Calculated properties

## reconstructed a-SiO<sub>2</sub> surface with OH, further modified with 4.1 HF per nm², recoil ejection of SiF2(OH) from the surface, 1.45 nm² cell, 0 K, one simulation of a 15.33 eV kick along the outward normal to the whole SiF<sub>2</sub>(OH) unit, which is anchored by 1 Si-O bond and whose Si sits 2.76 Å below the top atom
r2SCAN molecular dynamics results
remark: a learned potential made the glass
rise of the SiF2(OH) (at 131.8 fs): 3.51 Å
rise of the SiF2(OH) (at 200.8 fs): 4.00 Å
rise of the SiF2(OH) (at 271.3 fs): 4.50 Å
rise of the SiF2(OH) (at 343.3 fs): 5.00 Å
rise of the SiF2(OH) (at 418.3 fs): 5.51 Å
rise of the SiF2(OH) (at 494.8 fs): 6.00 Å